RuRh$_{5}$Ga$_{6}$ [Immm, No. 71]; r²SCAN; mean imaginary part of the interband dielectric function from 800 to 2500 nm 20
HfNi$_{6}$Ga [P4/mmm, No. 123]; r²SCAN; mean imaginary part of the interband dielectric function from 800 to 2500 nm 40
TiTaCrRh [P4mm, No. 99]; r²SCAN; mean imaginary part of the interband dielectric function from 800 to 2500 nm 56
V4Al5 [I4/mmm]; r²SCAN; mean imaginary part of the interband dielectric function from 800 to 2500 nm 26
TiIrPd [Cmcm, No. 63]; r²SCAN; mean imaginary part of the interband dielectric function from 800 to 2500 nm 38
Ti$_{2}$NiZn [P4/mmm, No. 123]; r²SCAN; mean imaginary part of the interband dielectric function from 800 to 2500 nm 35
Ta4CrMn [P4/mmm]; r²SCAN; mean imaginary part of the interband dielectric function from 800 to 2500 nm 29
Co$_{6}$Ge$_{2}$C [P4/mmm, No. 123]; r²SCAN; mean imaginary part of the interband dielectric function from 800 to 2500 nm 32
Ti$_{4}$AuSiC$_{2}$ [P-6m2, No. 187]; r²SCAN; mean imaginary part of the interband dielectric function from 800 to 2500 nm 43
YRh$_{6}$As$_{4}$ [P-6m2, No. 187]; r²SCAN; mean imaginary part of the interband dielectric function from 800 to 2500 nm 24
BaIn$_{2}$Al$_{2}$ [I4/mmm, No. 139]; r²SCAN; mean imaginary part of the interband dielectric function from 800 to 2500 nm 26
NdOs2B2 [Fddd]; r²SCAN; mean imaginary part of the interband dielectric function from 800 to 2500 nm 22
Sr$_{2}$NiCuGe$_{4}$ [Amm2, No. 38]; r²SCAN; mean imaginary part of the interband dielectric function from 800 to 2500 nm 29
Nb4SnSiC2 [P-6m2]; r²SCAN; mean imaginary part of the interband dielectric function from 800 to 2500 nm 40
TaOs$_{3}$Be$_{8}$ [P3m1, No. 156]; r²SCAN; mean imaginary part of the interband dielectric function from 800 to 2500 nm 37
Rh3Zn2Sn [P-3m1]; r²SCAN; mean imaginary part of the interband dielectric function from 800 to 2500 nm 20
Sr2RhAs2 [C2/m]; r²SCAN+rVV10; mean imaginary part of the interband dielectric function from 800 to 2500 nm 17
ScHf3Cu2 [P4mm]; r²SCAN; mean imaginary part of the interband dielectric function from 800 to 2500 nm 36
Ti$_{3}$Si [P6$_{3}$/mmc, No. 194]; r²SCAN; mean imaginary part of the interband dielectric function from 800 to 2500 nm 45
ScHf3Ru4 [Pmmm]; r²SCAN; mean imaginary part of the interband dielectric function from 800 to 2500 nm 13
Sr$_{3}$ScHf$_{2}$As$_{6}$ [C2/m, No. 12]; r²SCAN+rVV10; mean imaginary part of the interband dielectric function from 800 to 2500 nm 11
MgRhGe [P4/nmm]; r²SCAN; mean imaginary part of the interband dielectric function from 800 to 2500 nm 17
BiCoLa$_2$Y [P4/mmm]; r²SCAN+rVV10; mean imaginary part of the interband dielectric function from 800 to 2500 nm 23
La2MgAu4Ge3 [P-4m2]; r²SCAN; mean imaginary part of the interband dielectric function from 800 to 2500 nm 30